First-principles data

CrAgTe2(11-20) (space group R-3m, No. 166), 3.9 Å thin film | LDA (remark: doubtful: it includes the strain energy of another functional's geometry) | specific surface energy 0.44 J m-2
CoPd6Sb (space group P4/mmm) | r2SCAN | magnetic moment 0.42 μB per atom
ScTaCo2Bi2 (space group Pmn21), (100) surface, 6.4 Å film | LDA | conduction band minimum below the vacuum level 4.34 eV
La2GeI2 (space group R-3m, No. 166), two-dimensional crystal, 2-layer slab | LDA | conduction band minimum below the vacuum level 4.75 eV
TiMoSiGe (space group Pmm2), In substituting for Ge, 1 in 8 | r2SCAN | lattice parameter a 3.020 angstrom | cell parameter along the b axis 7.814 angstrom | lattice parameter c 5.292 angstrom | average bond length at the dopant site (12 nearest neighbors) 2.895 angstrom | relative change in mean atomic volume 1.419 %
Cu3Ni3S8 (space group R-3m, No. 166) | r2SCAN | DOS near E_F (about ±0.4 eV) 0.626 states/eV per atom
ZrMgN2 (space group I41/amd, No. 141) | r2SCAN+SOC | volume per atom 11.4 Å³/atom
SnInZr(001) (space group Cmcm, No. 63), 6.2 Å thin film | PBEsol | specific surface energy 1.31 J m-2
AlInS2Se (space group Cmc21, No. 36), two-dimensional crystal, 2-layer slab | HSE12 | theoretical band gap 3.19 eV
MnMgGe, thin film exposing the (100) face, ≈8-Å-thick layer | PBEsol | work function φ 4.29 eV
BiSrBaCl (space group Cm, No. 8) | PBEsol | directionally averaged hole effective mass (harmonic mean) 0.363 m₀ | VRH shear modulus G 9.66 GPa | isotropic Young's modulus in the Voigt–Reuss–Hill (VRH) scheme 25.24 GPa | second-order elastic constant C11 40.94 GPa | second-order elastic constant C12 21.92 GPa | second-order elastic constant C13 17.00 GPa
Ti4InN2Se (space group Amm2) | PET-OMAD-S (machine-learned potential) | volume per atom 13.4 Å³/atom
Ta2Ag2Se5S (space group Cm, No. 8) | MS-PBEl | theoretical band gap 0.00 eV
HfSeTe (space group C2/m) | r2SCAN+D3(BJ) (remark: doubtful: the average over energy may be far from the value at the Fermi level itself, and can even change the other way) | DOS near E_F (about ±0.4 eV) 0.105 states/eV per atom
InCo2Nb2(100) (space group P4/mbm, No. 127), 14.0 Å thin film | r2SCAN+rVV10 | specific surface energy 2.58 J m-2
Ga2In2P3As (space group Pm, No. 6), neutral P_As (next to 1 Ga and 3 In), 32-atom simulation cell, with respect to the elemental phases | SevenNet-0 (machine-learned potential) | defect formation enthalpy ΔH_f -0.06 eV
La2GeBr2 (space group C2/m, No. 12) | r2SCAN+D3(BJ) | VRH shear modulus G 15.26 GPa | isotropic Young's modulus in the Voigt–Reuss–Hill (VRH) scheme 38.18 GPa | isotropic Poisson ratio (VRH) 0.251
SnWS4 (space group C2/m, No. 12), two-dimensional crystal, 1 ML | r2SCAN+D3(BJ) | work function φ 6.03 eV
InAg2(010) (space group Pnma, No. 62), 8.4 Å thin film | PET-MAD-S 1.6 (machine-learned potential) | specific surface energy 0.82 J m-2
Sn2InAu4Pd (space group Pm, No. 6) | PBEsol | DOS near E_F (about ±0.4 eV) 0.330 states/eV per atom
InCuAg3(100) (space group Pnma, No. 62), 3.5 Å thin film | PBEsol | specific surface energy 1.15 J m-2
SnZrTe4 (space group P2/m, No. 10), two-dimensional crystal, 2-layer slab | LDA (remark: doubtful: the cells may differ in a second way, such as a distortion that only some of them made, so their differences needn't come from the stated change) | DOS near E_F (about ±0.2 eV) 0.370 states/eV per atom
NiZr4Ge(100) (space group I422, No. 97), 9.7 Å thin film | PBEsol | theoretical band gap 0.00 eV
zircon-type VScO4 | rSCAN | E_f -3.13 eV atom⁻¹